DFT results

Formula; Functional; Total net Bader charge summed over the adsorbate atoms [e]; Work function change upon adsorption at one adsorbate per 1.12 nm² [eV]; Maximum harmonic vibrational wavenumber of the adsorbate [1/cm]
CH2NCH adsorbed on N-terminated ε-TaN(10-11); rev-vdW-DF2; -1.46; 0.04; 3041